DFT results

Compound, Space group, Case, Method, Remark, Result
vacuum-separated HfO₂ (001) slab containing 6 cation planes and constructed from the non-centrosymmetric orthorhombic structure (space group Pca2_1), -, "polar axis c, 1×2 cell, with 2 × (OH⁻ added on the positive face and H⁺ added on the negative face), doped with 1 N for O and 1 F for O per 52 Å² cell, dopants in the outermost cation layer at the polarization's negative face", r2SCAN+rVV10, this method missed its lab check, E_seg relative to the film center (negative favors segregation) -1.677 eV per N
corundum (aluminum oxide), -, "substitutional beryllium impurity at the aluminum site (Be(Al)), charge +1, C1 but nearly C3 symmetry, local vibrational mode: the 2nd highest of 2", r²SCAN, may lie within the host's longitudinal optical band, "mode kinetic energy fraction on the defect Be 0.53; modal KE fraction (O neighbour, 1.60 Å from defect Be) 0.13; proportion of the vibrational mode's kinetic energy carried by an O neighbour 1.59 Å away from the Be of the defect (greater share of 2 such neighbours) 0.05; mode kinetic energy fraction on O at 1.59 Å from the defect Be atom (lower value of 2 such neighbors) 0.04; angle of the mode eigenvector to the crystallographic c axis at the defect's beryllium atom 88 °"
HZO (HfZrO₄), "Pc, No. 7", "aluminum–vacancy defect pair (Al(Hf)–V(O)), polar orthorhombic phase, Hf and Zr in alternate (001) planes, charge +2, spin 1/2, on the O site with 2 Hf and 2 Zr at a mean 2.19 Å, about C1 symmetry, nucleus: Al with 6 O at 1.91 to 1.96 Å, part of the defect, 1.94 Å from the atom with the most spin", r2SCAN on HSE06 geometries, the isotropic part lacks core polarization, isotropic hyperfine parameter a for ²⁷Al -24.8 MHz; axial hyperfine coupling constant b of ²⁷Al with A∥ = a + 2b 0.78 MHz
otherwise clean Si(001)-2×1 at ε∥ = +1.5%, -, "reaction SiH2Cl* → SiH2* + Cl* (decomposition of an adsorbed fragment; the group's Cl moves to a surface Si atom that is three or more bonds from its site, and its Si atom bonds to a surface Si atom that is two bonds from its site) at the two atoms of one dimer (Si-SiH2Cl and Si-Cl), cell cross-section 2.44 nm² parallel to the surface", r2SCAN+rVV10, a bare dimer is flat rather than buckled in some state; on this stretched face a flat dimer may be lower; the path was followed in a higher electronic state, Cl-Si bond length of the newly formed bond in the product 2.08 angstrom; Si-Si bond length of the newly formed bond in the product 2.41 angstrom
*WI₂ → *WI + *I over W(110), -, -, rev-vdW-DF2, the path may not begin at the reactant's pose, "length of the breaking W-I bond in the transition state 3.12 angstrom; ν_imag of the transition state (magnitude, slab frozen) 34 cm⁻¹; Q_ads^TS (Bader, net) -0.69 e; ΔE_ZPE‡ for the forward reaction 0.00 eV"
clean GaN(101̄0) surface, -, "reaction Si (adatom) + Ga (top layer) → Si (top layer) + Ga (adatom) (an adatom's exchange into the top layer), cell cross-section 1.32 nm² parallel to the surface", RPBE//r2SCAN+rVV10, not checked against measurements, ΔE_rxn -1.75 eV
amorphous phase of In-Ga-Zn-O with 1:1:2 cation stoichiometry, -, "O atom (bonded to 1 Ga and 3 Zn; to 2 In and 2 Zn without the defect; 3.76 Å from the defect) at interstitial H (charge -1; as a hydroxyl; nearest metals In at 2.5 Å, In at 2.6 Å, In at 2.8 Å, Zn at 2.8 Å and Ga at 3.0 Å)", HSE06 on r2SCAN geometries, "such values missed their lab check; a learned potential made the glass; metals trap two of the electrons, and in HSE06 such forms are almost never as stable as charge +1; includes a lasting rearrangement of the glass", ¹⁷O NMR quadrupolar coupling parameter C_Q -2.70 MHz
boron arsenide (BAs), "F4̄3m, No. 216", "Al substituting for B at the (111) coherent twin boundary, rotation twin, q = 0, ΔE = E(defect at twin) − E(defect in bulk)", HSE06 on r2SCAN geometries (VASP), not checked against measurements, site energy at 1.1 Å from the fault center toward the anion face (hexagonal stacking) -0.074 eV; site energy at 1.7 Å from the fault center toward the cation face (cubic stacking) -0.072 eV
indium adatom on free-standing monolayer hexagonal BN, -, -, dielectric-dependent range-separated hybrid r2SCAN, such values missed their lab check, charge-state transition level (0/+) referenced to the VBM 3.58 eV; CTL (+1/0) w.r.t. vacuum -4.26 eV
amorphous Ga-Zn-O with Ga:Zn = 2:1, -, nearest metal to an H on metal at an O vacancy holding one H (charge +1), HSE06 ΔSCF on r2SCAN geometries, "not checked against measurements; a learned potential made the glass; without the cell's charged background, about 0.2 eV higher per unit of positive charge; some sites include a lasting rearrangement of the glass", "Ga 2p core-level shift (CLS) averaged over 6 Ga sites and referenced to the mean Ga binding energy in the defect-free film -0.12 eV; Ga 2p BE shift vs. the defect-free film's Ga mean (lowest of 6 Ga sites) -1.06 eV; Ga 2p chemical shift with respect to the average Ga 2p binding energy in the defect-free film, highest of 6 sites where that atom is gallium 0.51 eV"
InGaZnO₄ (amorphous), -, "In atom (bonded to 5 O; 3.31 Å from the defect) at interstitial H (charge +1; as a hydroxyl; nearest metals Ga at 2.5 Å, In at 2.7 Å, In at 2.8 Å, Ga at 3.1 Å and In at 3.1 Å)", LAK on r2SCAN geometries, "such values missed their lab check, which had only other elements; a learned potential made the glass", ¹¹⁵In nuclear quadrupole coupling constant (C_Q) 111 MHz
gas-phase reaction WF4 + H2 → WHF3 + HF, -, -, PBE0-D3(BJ), -, absolute wavenumber of the transition state's imaginary normal mode 920 cm⁻¹; H-H distance of the breaking bond at the TS 1.026 angstrom; W-F distance of the breaking bond at the TS 2.123 angstrom; length of the incipient F-H bond at the first-order saddle point 1.187 angstrom; length of the incipient W-H bond at the first-order saddle point 1.798 angstrom